DFT results

According to r2SCAN+rVV10, a loss peak (mostly the O-H stretch of weakly hydrogen-bonded OH bonded to three La) in the infrared difference spectrum (after less before, reacting groups only, field normal to the surface, 20 cm-1 line width) of the step O-H* + HfCl4 → O-HfCl3* + HCl on hydroxylated hexagonal La2O3(0001), with 10.0 OH per nm² (1.2 nm² cell) (remark: not checked against measurements; one of several forms of this termination; the product may have lower forms) has an IR int. loss (normalized per cell, height-matched single line) of 6.1 km/mol. According to r2SCAN+rVV10, a loss peak (mostly the Si-H stretch of SiH bonded to three Si; the higher in wavenumber of 2 such) in the infrared difference spectrum (after less before, reacting groups only, field normal to the surface, 20 cm-1 line width) of the step SiH2CH3* → SiH* + CH4(g) (at two bonded surface atoms (Si-SiH2CH3 and Si-H)) on otherwise H-saturated Si(110) surface (lateral cell size 1.3 nm²) (remark: not checked against measurements; the product may have lower forms) has an IR int. loss (normalized per cell, height-matched single line) of 1.8 km/mol. At the r2SCAN+rVV10 level, a loss peak (mostly the O-H stretch of weakly hydrogen-bonded OH bonded to Si; the higher in wavenumber of 2 such) in the infrared difference spectrum (after less before, reacting groups only, field normal to the surface, 20 cm-1 line width) of the step O-Hf(C5H5)2Cl* + H2O → O-Hf(C5H5)2(OH)* + HCl (earlier: HfCp2Cl2 binds at O-H and loses Cl as HCl) on α-cristobalite SiO2(101) with a single-silanol density of 4.9 nm⁻² (lateral cell size 1.6 nm²) (remark: not checked against measurements; the product may have lower forms) shows an IR int. loss (normalized per cell, height-matched single line) of 4.6 km/mol. At the r2SCAN+rVV10 level, a loss peak (mostly the N-H stretch of weakly hydrogen-bonded NH bonded to three Al) in the infrared difference spectrum (after less before, reacting groups only, field normal to the surface, 20 cm-1 line width) of the step N-H* + MoO2Cl2 → N-MoO2Cl* + HCl on (NH2 + H)/AlN(10-10) at full coverage (one NH2 atop each surface Al, one H atop each surface N) (lateral cell size 0.9 nm²) (remark: not checked against measurements; the product may have lower forms) shows an IR int. loss (normalized per cell, height-matched single line) of 16 km/mol. According to r2SCAN+rVV10, a loss peak (mostly the symmetric N-H stretch of hydrogen-bonded NH2 bonded to Si) in the infrared difference spectrum (after less before, reacting groups only, field normal to the surface, 20 cm-1 line width) of the step N-H* + SiMe3(NMe2) → N-SiMe3* + HNMe2 on β-Si3N4(10-10) with 4.5 NH2 and 4.5 NH per nm² (1.3 nm² cell) (remark: not checked against measurements; the product may have lower forms) has an IR int. loss (normalized per cell, height-matched single line) of 2.4 km/mol. According to r2SCAN+rVV10, a loss peak (mostly the O-H stretch of OH bonded to Hf; the lower in wavenumber of 2 such) in the infrared difference spectrum (after less before, reacting groups only, field normal to the surface, 20 cm-1 line width) of the step O-H* + O-Hf(OH)3* → (O)2Hf(OH)2* + H2O (earlier: HfCl4 binds at O-H and loses Cl as HCl, then H2O replaces the grafted group's Cl with OH, releasing HCl (three times)) on hydroxylated (0001) surface of α-Al2O3 at a bridging OH coverage of 15.3 nm⁻² (lateral cell size 1.4 nm²) (remark: not checked against measurements; the product may have lower forms) has an IR int. loss (normalized per cell, height-matched single line) of 9.5 km/mol.